PBEsol predicts that GeSi3 [P3m1] (+0.8% biaxial strain in the (0001) plane) (remark: doubtful: the gap is so narrow that the bands may be inverted) has a hole eff. mass (directional harmonic avg.) of 0.193 m₀.
In experiments on unstrained SiC (3C, F-43m), the hole mass is 0.45 m_e. revTPSS predicts that 3C-silicon carbide [F-43m] (-1.2% (001) biaxial strain) (remark: doubtful) has a hole eff. mass (directional harmonic avg.) of 0.493 m₀.
PBEsol gives CaMg7Ge4 [P-43m] a hole eff. mass (directional harmonic avg.) of 0.389 m₀, a shear modulus (VRH average) of 37.59 GPa, a modulus of elasticity (Hill average) of 90.23 GPa, a largest normal-mode wavenumber at the simulation cell's Brillouin-zone center of 310.7 cm^-1, a ΔH_mix relative to Mg2Ge (Fm-3m) and Ca2Ge (Fm-3m) of 10.68 meV atom⁻¹ and a Poisson's ratio from the Hill-averaged bulk and shear moduli of 0.200.
optB86b-vdW predicts that rock-salt strontium sulfide (uniaxial strain ε = -0.5% along [001]) has a hole eff. mass (directional harmonic avg.) of 0.519 m₀, a strain energy per atom of 0.297 meV atom⁻¹ and a longitudinal stress in uniaxial tension (+) or compression (−) of -0.619 GPa.
In the lab, unstrained GaP (F-43m) shows a hole mass of 0.6 m_e (weighted average). rSCAN gives gallium phosphide ((001) in-plane biaxial strain of +1.5%, no out-of-plane cell relaxation) a hole eff. mass (directional harmonic avg.) of 0.211 m₀, a strain energy per atom of 5.771 meV atom⁻¹ and an avg. in-plane stress (+ = tension) of 2.941 GPa.
LDA gives InGaAlP3 [P3m1] (uniaxial strain ε = +0.8% along [0001]) a hole eff. mass (directional harmonic avg.) of 0.232 m₀, a strain energy per atom of 0.596 meV atom⁻¹ and a longitudinal stress in uniaxial tension (+) or compression (−) of 1.140 GPa.
PBE+D3 predicts that cubic rubidium selenide (remark: doubtful) has a hole eff. mass (directional harmonic avg.) of 2.380 m₀.
rSCAN predicts that ZrSiC2 [P3m1] (uniaxial strain ε = +2.4% along [11-20]) has a hole eff. mass (directional harmonic avg.) of 0.324 m₀.